DFT results

r²SCAN+SOC gives substitutional lead on the iridium site in L10 VIr (1/16 substitution) a density of states within about 0.4 eV of the Fermi level of 0.892 states/eV per atom.

DFT (PBEsol) predicts that ordered Cd0.8Zn0.2S0.2Te0.2Se0.6 in #5 has a mean electron effective mass of 0.06 m_e.

DFT (r2SCAN) gives a neutral Pd vacancy in La2Pd6Zn in P-3m1 (27-atom cell, from the pure elements) a formation energy of 1.48 eV.

WC gives a (0001) surface slab of calcium (~13 Å thick, outermost Ca replaced by La) a density of states within about 0.2 eV of the Fermi level of 2.288 states/eV per atom.

DFT (r2SCAN) gives Nb4 Ti5 in #69 a density of 6.458 g/cm³, a mean distance to the nearest neighbour of 2.775 Å, a lattice constant a of 4.555 Å, a lattice constant b of 9.882 Å, a lattice constant c of 13.96 Å and a mean distance from Ti to its 8 nearest neighbours of 2.843 Å.

DFT (r2SCAN) gives a (100) slab of Ir1 Si3 U1 in #107 (8.2 Å thin film) a density of states within about 0.2 eV of the Fermi level of 0.587 states/eV per atom, a spin polarisation near the Fermi level of 43.36 % and a largest spin moment on one atom of 2.480 μB.

DFT (r2SCAN) gives Cd2 S5 Sn3 in #12 a formation energy of -0.51 eV/atom.

DFT (LDA) gives substitutional rhenium on the molybdenum site in Mo1 V3 W3 in #2 (1/4 substitution) (remark: doubtful: it includes the strain energy of another functional's geometry) a substitution energy of -0.55 eV.

DFT (r2SCAN) predicts that a (11-20) slab of cesium strontium bromide in #161 (12.5 Å thin film) has a computed band gap of 4.86 eV.

DFT (r2SCAN) gives ordered GaP0.5Sb0.5 in #122 a volume of 24.1 Å³/atom.

DFT (LDA) gives a (111) slab of cubic cesium hafnium bromide (12.4 Å thin film) an ionization energy of 6.47 eV.

DFT (r2SCAN) gives substitutional platinum on the tellurium site (site 3 of 5) in Ga7 Te10 in #155 (1/20 substitution) a substitution energy of 1.01 eV.